OH-terminated amorphous Al2O3 (7.2 OH nm⁻²), reaction [C6H6N]* + Mo(PhEt)2 → [C6H6N]Mo(PhEt)* + PhEt (Mo(PhEt)2 = bis(ethylbenzene)molybdenum) at a full inhibitor layer of aniline (bound by aniline + OH* → C6H6N* + H2O; 4.5 per nm²), 1.11 nm² supercell, gas pressure 10 Pa by transition-state theory on rev-vdW-DF2//r²SCAN+rVV10 (remark: not checked against measurements; from a constrained structure, not a true saddle; one patch of a glass that a learned potential made; the slab has a lower form; with estimated vibrations) -> decadic logarithm of the reverse reaction rate constant, k in s⁻¹, at 250 °C -7.3, lg of the reactive collision probability at the surface at 250 °C -42.2
aminated monoclinic HfO2(001), with 3.8 bridging NH2 and 3.8 bridging OH per nm², recoil ejection of OH from the surface, kick along the outward normal to the group OH as a whole, which has 2 O-Hf bonds to the surface and whose O lies 1.69 Å below the highest atom, 1.06 nm² cell at 0 K, one trajectory after a recoil of 8.422 eV by r²SCAN molecular dynamics -> maximum substrate atom displacement at the moment of OH escape 0.93 Å
amorphous InGaZnO4 quenched at 270 K/ps, O atom (neighbours Ga at 1.82 Å (which has 5 O), Ga at 1.85 Å (4 O), In at 2.30 Å (6 O), In at 2.62 Å (6 O)), defect-free, melt-quenched sample 2, broadened by 1 eV, energy scale aligned to the experimental peak of ZnO by r²SCAN with a full core hole (remark: such values missed their lab check; a learned potential made the glass) -> oxygen K-edge XAS onset (0.25 Mb cross-section threshold) 532.69 eV, intensity-weighted mean energy of the O K-edge absorption (528–548 eV) 538.56 eV, E_peak (O K-edge XAS, peak 1 of 2) 534.5 eV, O K-edge absorption peak energy (2nd of 2 peaks) 536.8 eV
nitrided SiO2 on the 4H-SiC{0001} faces, C atom (bonded to 1 O at 1.44 Å and 3 Si at 1.92 to 1.95 Å; 0.7 Å into the 4H-SiC from the interface at the C face (000-1) of 4H-SiC) in a stack by HSE06 (remark: one small model of the interface) -> carbon partial atomic charge (IAO scheme, ground state) -0.54 e